Within r2SCAN+rVV10, the band of the Si-H stretch of SiH bonded to Ge and two Si (2 modes per cell) at the reacting site after the step Si2H6(g) → Si2H5* + H* (at two bonded surface atoms (bare Si and bare Ge)) on otherwise H-covered Si(110) (1.3 nm² cell) (remark: the product may have lower forms) is found to have an avg. bond length (stretching bonds) of 1.495 Å and a longitudinal interatomic force constant (Cartesian IFC) of the bond of 15.8 eV/Å².
F-43m CdTe containing 4.5×10²⁰ cm⁻³ of Br_Te defects (3.12% of Te sites) (neutral dopants in a periodic supercell, lattice constants fixed at the undoped r2SCAN+rVV10 values, without SOC) was studied in TASK on r2SCAN geometries (remark: not checked against measurements), where its height of the Fermi level above the conduction band bottom for rigid-band doping of the pure crystal to the same free-electron density equals 0.881 eV and its D(E_F) for rigid bands of the pure host at matched electron density equals 1.6e+21 per eV per cm³.
Within LC-ωPBE-D3(BJ)/SMD//B3LYP-D4, the aqueous oxidation of the Si-P bond of Si(OH)3-PH2 (a cluster model of phosphorus-doped silicon) by peracetic acid (3 additional explicit water molecules, 1 M etchant, stepwise oxidation) (remark: this method missed its lab check) is found to have a free energy of the pre-reaction complex with respect to the isolated reactants at 25 °C of 21.4 kJ/mol, a Gibbs energy of the first transition state relative to the separated reactants (P-O forms, O-O breaks and H transfer, 25 °C) of 105.9 kJ/mol, a Gibbs energy of the first intermediate relative to the separated reactants (with the bond whole after the oxidant has split, 25 °C) of -322.7 kJ/mol, a G(TS2) − ΣG(isolated reactants) for the Si–O bond-forming step at 25 °C of -294.1 kJ/mol, a Gibbs energy of the second intermediate relative to the separated reactants (adduct after the oxidant has split, 25 °C) of -311.7 kJ/mol and a relative free energy of the product complex (PC) at 25 °C, with the sum of the isolated reactants set to zero of -416.9 kJ/mol.
The reaction H(surface) + 1/2 Br2(g) → Br(surface) + 1/2 H2(g) on 4H-SiC(000-1) surface with every top-layer C capped by one H, after 1.0 H per nm² are exchanged for Br (in-plane supercell area: 0.98 nm2) was studied in HSE06//r2SCAN+rVV10 (remark: r2SCAN+rVV10 missed its lab check on metals; on the hexagonally stacked one of this polytype's two terraces), where its average reaction energy from zero to this coverage equals 0.23 eV.
Within r2SCAN, an O atom (bonded to 4 In; 3.60 Å from the defect) at interstitial H (charge +1; as a hydroxyl; nearest metals Zn at 2.4 Å, In at 2.6 Å, In at 2.7 Å, In at 3.0 Å and In at 3.1 Å) in In-Zn-O in the amorphous phase (In:Zn at. ratio 5:1) (remark: such values missed their lab check; a learned potential made the glass) is found to have a C_Q (e²qQ/h) of ¹⁷O of 1.92 MHz and an EFG asymmetry parameter η of 0.36.
Within r2SCAN+rVV10, the reaction O-H* + O-Sn(OH)3* → (O)2Sn(OH)2* + H2O (condensation; following O-H* + SnCl4 → O-SnCl3* + HCl and then O-SnCl3* + H2O → O-SnCl2(OH)* + HCl and then O-SnCl2(OH)* + H2O → O-SnCl(OH)2* + HCl and then O-SnCl(OH)2* + H2O → O-Sn(OH)3* + HCl; the grafted Sn is bonded to one O and one OH of the surface) on amorphous SiO2 surface with 4.1 OH groups per square nanometer (computational cell spanning 1.45 nm^2) (remark: one patch of a glass that a learned potential made) is found to have a product bond length r(Sn–O) for the newly formed bond of 1.95 Å.
Within PBEsol, grain-boundary diffusion of H in the fcc Cu Σ5 (001) twist boundary (remark: the same calculation in r2SCAN missed its lab check) is found to have an energy barrier for interstitial hydrogen migration parallel to [310] of 0.28 eV and an energy barrier for interstitial hydrogen migration parallel to [-130] of 0.28 eV.
Within r2SCAN+rVV10//rev-vdW-DF2, the reaction SiH3N(CH3)2* → SiH2N(CH3)2* + H* on Si-terminated tetragonal WSi2(112) precovered with 14.5 F per nm² (1.24 nm² cell) (remark: the same calculation in rev-vdW-DF2 missed its lab check on clean surfaces' barriers; the layer has a lower arrangement that the search missed; the surface itself rearranges; the layer rearranges into a higher form than its reference, and a lower one may exist; may include a further rebuilding of the surface; any barrier to entering the layer is left out) is found to have a transition-state energy relative to the gas-phase reactant of -0.09 eV.
La on Al's site next to La on Al's site in α-Al2O3 in R-3c (charge +1, spin 1/2, about C1 symmetry, nucleus: O with 3 Al at 1.87 to 1.97 Å and 1 La at 2.64 Å, with the most spin) was studied in HSE06, where its ¹⁷O isotropic hyperfine coupling constant equals -57.3 MHz, its uniaxial hyperfine constant b of the oxygen-17 nucleus (A∥ = a + 2b) equals -80.7 MHz, its ¹⁷O C_Q equals -7.49 MHz, its EFG asymmetry parameter η equals 0.35, its net spin within the atom's Voronoi cell equals 0.492 electrons and its N_s↑ − N_s↓ in the atom's PAW sphere equals 0.011 electrons.
Within optB88-vdW//rev-vdW-DF2, the reaction Ni(iPr-dad)2(g) → Ni(s) + 2 CH3CHCH2(g) + 2 CH3CN(g) + 2 C2H4(g) + 2 HCN(g) + 2 H2(g) (iPr-dad: 1,4-diisopropyl-1,4-diazabutadiene) (remark: this method missed its lab check, putting depositions too far uphill) is found to have a reaction energy (electronic) of 7.62 eV, a reaction Gibbs energy at 200 °C with all gaseous species at partial pressures of 1 bar of -0.58 eV, a reaction Gibbs energy at 300 °C with all gaseous species at partial pressures of 1 bar of -2.06 eV and a reaction Gibbs energy at 400 °C with all gaseous species at partial pressures of 1 bar of -3.54 eV.
Within PBEsol, an O–vacancy defect pair (O_i–V_Al) in Al2La in Fd-3m, cubic (remark: not checked against measurements) is found to have a formation energy above that of the most favorable O site, at the Al-rich extreme where the formation energy of a native defect falls to zero of 1.86 eV, a formation energy above that of the most favorable O site, at the La-rich extreme where the formation energy of a native defect falls to zero of 0.66 eV and a relative formation energy of O (most stable site = 0) at chemical potentials midway between the two limits of 1.26 eV.
the protonolysis channel of the gas-phase PtF6 + CH3CH(CH3)OH reaction leading to Pt(CH3CH(CH3)O)F5 + HF was studied in ωB97M-V//ωB97X-D3(BJ) (remark: this method missed its lab check on transition metals' reaction enthalpies; a species has a lower, rearranged form; strong spin-orbit coupling is left out), where its molar reaction enthalpy Δ_rH at T = 298 K equals -169.6 kJ/mol, its Gibbs free energy change for the reaction at 100 °C and 1 bar equals -168.8 kJ/mol, its Gibbs free energy change for the reaction at 200 °C and 1 bar equals -168.2 kJ/mol, its Gibbs free energy change for the reaction at 300 °C and 1 bar equals -167.7 kJ/mol and its Gibbs free energy change for the reaction at 400 °C and 1 bar equals -167.3 kJ/mol.
A C atom (bonded to H and 2 C; one of 4 alike) of intact adsorbed benzotriazole on p(2×2)-O/Ir(111) (0.25 ML, fcc hollow) (at a coverage of 0.98/nm²) was studied in r2SCAN ΔSCF on r2SCAN+rVV10 geometries (remark: not checked against measurements; a charge-transfer final state, so the main line may lie higher), where its core-level C 1s binding-energy shift (relative to C bonded to H and 2 C in gaseous benzotriazole, a mean over 4 such atoms, after adding the adsorbate-free surface's work function) equals -0.51 eV and its final-state (screening) part of the C 1s shift (relative to C bonded to H and 2 C in gaseous benzotriazole, a mean over 4 such atoms, after adding the adsorbate-free surface's work function) equals -1.89 eV.
the Ti-doped Σ13 (510)[001] symmetric tilt GB in fcc Al (sitting substitutionally on Al positions, solute excess counted as 0.82 solute atoms per nm²) was studied in r2SCAN, where its nearest-neighbor Ti-Al distance (shortest) equals 2.73 Å and its GB expansion along the plane normal, referenced to the clean GB equals -0.03 Å.
A freestanding 1.3 nm (110) film of scandium trialuminide (Al3Sc) in Pm-3m, cubic (9-atomic-layer slab, Al termination on both surfaces, ordered Cl overlayer adsorbed on the upper one at a coverage of 4.2 atoms/nm²) was studied in PBEsol on rescaled r2SCAN geometries (remark: not checked against measurements), where its surface binding energy per adsorbed Cl atom with respect to ½ Cl2 (negative if favourable, not ZPE-corrected) equals -2.57 eV.
the reaction Ru(PhEt)* → Ru* + PhEt* on Ru(10-15) (PhEt: ethylbenzene) was studied in harmonic transition-state theory on rev-vdW-DF2 (remark: this method missed its lab check on barriers; an adsorbate's ring lies on the surface, and has nearly left its metal; the barrier may be too low, as DFT didn't follow the whole path), where its log₁₀ of the forward rate constant k_f (s⁻¹) at 200 °C equals 3.4, its log₁₀ of the forward rate constant k_f (s⁻¹) at 300 °C equals 5.0 and its log₁₀ of the forward rate constant k_f (s⁻¹) at 400 °C equals 6.2.